Within HSEsol, BaCdPt2In in F222 is found to have a N(E) within ~0.2 eV of EF of 0.384 states/eV per atom.
Within DFT-r2SCAN, BaAg2Ga2 in I4/mmm is found to have a mean atomic volume of 23.4 A^3/atom.
Within DFT-r2SCAN, Ta2Si3C4Ge in I-4m2 (-3% (110) biaxial strain) is found to have a mean atomic volume of 13.3 A^3/atom.
Within rVV10, Zn2TeCl2 in C2/m (remark: doubtful: the cells may differ in a second way, such as a distortion that only some of them made, so their differences needn't come from the stated change) is found to have a maximum zone-centre vibrational frequency of the computational cell of 268.7 cm⁻¹.